{"compound": "Ibam Ba₂ZnSb₂(110)/I-42d CuGaSe₂(101) interface", "method": "r²SCAN+rVV10 with HSE06 band edges", "valence offset (film less substrate) [eV]": 1.45, "conduction offset (film less substrate) [eV]": 0.699}
{"compound": "P21/m TiS3(001) on Ia-3 In2O3(100)", "method": "r²SCAN+rVV10", "work of separation [J/m²]": 0.351, "shortest distance across [Å]": 1.58, "interface dipole [eV]": -0.504}
{"compound": "Fm-3m Pt(100) on top of P6₃/mmc MnSb(10-10)", "method": "r²SCAN+rVV10", "work of separation [J/m²]": 3.20, "shortest distance across [Å]": 2.54, "contact potential [eV]": 1.15}
{"compound": "Pm-3m HoTl(110) on top of P2₁ HfZrO₄(001) [ferroelectric hafnia (100)], coincidence cell 4", "method": "r²SCAN+rVV10", "remark": "this method failed a lab check: work of separation", "work of separation [J/m²]": 2.03}
{"compound": "Fe₁₀AlB₃", "space_group": "No. 225", "method": "r²SCAN", "largest atomic moment [μB]": 2.58, "magnetisation [T]": 1.815, "size of the spin polarisation at Fermi level [%]": 30, "lead of parallel spins over the best other order [meV per magnetic atom]": 181}
{"compound": "PbHfO₃/BaZrO₃ heterojunction (substrate: PbHfO₃(001))", "method": "a dielectric-dependent hybrid with spin–orbit coupling", "remark": "this method failed a lab check: barrier for electrons", "electron barrier from the first layer into the second [eV]": 0.734}
{"compound": "R3c ZnSnO₃(11-20) on top of Pnma GdGaO₃(001)", "method": "r²SCAN+rVV10", "work of separation [J/m²]": 3.31, "shortest distance across [Å]": 1.95, "interface dipole [eV]": 0.989}
{"compound": "Re/AlGaSb₂(001) contact", "method": "r²SCAN with HSE06 band edges", "remark": "this method failed a lab check: a barrier's change between two contacts on one III–V crystal; this method failed a lab check: a barrier's change between two nitrides or other such compounds on Si or Ge", "electron barrier [eV]": 0.497, "hole barrier [eV]": 0.351}
{"compound": "I4/mmm TiH₂(101) on Ima2 Ca₂Al₂O₅(110)", "method": "r²SCAN+rVV10 with HSE06 band edges", "remark": "this method failed a lab check: a barrier's change between two metals on one substrate", "electron barrier [eV]": 3.47, "hole barrier [eV]": 1.82}
{"compound": "Al(111)/NaCl(001)", "method": "r²SCAN+rVV10 with HSE06 band edges", "electron barrier [eV]": 2.92}
{"compound": "P-3m1 CaCd₂P₂(10-11)/R-3m Ca₂AsI(0001) interface, coincidence cell 2", "method": "r²SCAN+rVV10 with HSE06 band edges", "valence offset (film less substrate) [eV]": 0.905, "conduction offset (film less substrate) [eV]": 0.419}
{"compound": "P63/mmc Ti2AlN(0001) on P-3m1 CaMg2As2(10-11), fit 2", "method": "r²SCAN+rVV10", "remark": "this method failed a lab check: work of separation", "work of separation [J/m²]": 1.93}
{"compound": "Fm-3m TiN(100) on I4/mmm Ca₄Sb₂O(001)", "method": "r²SCAN+rVV10 with HSE06 band edges", "remark": "this method failed a lab check: a barrier's change between two metals on one substrate", "electron barrier [eV]": 0.341, "hole barrier [eV]": 1.02}
{"compound": "monolayer PtS2 on Co(10-10)", "method": "r²SCAN+rVV10 with HSE06 band edges", "remark": "the sheet didn't stay whole; this method failed a lab check: a barrier's change between two contacts, against spectra", "electron barrier [eV]": 1.30, "hole barrier [eV]": 1.35}
{"compound": "BaCdPF", "space_group": "P4/nmm", "method": "HSE06 with spin-orbit coupling where it matters, at 300 K", "density-of-states mass of the holes in HSE06 [mₑ]": 1.61}
{"compound": "a-Sc₂Si₂O₇/4H-SiC stack", "method": "r²SCAN", "remark": "a learned potential made the glass", "insulator density [g/cm³]": 2.70, "insulator's optical permittivity": 2.81}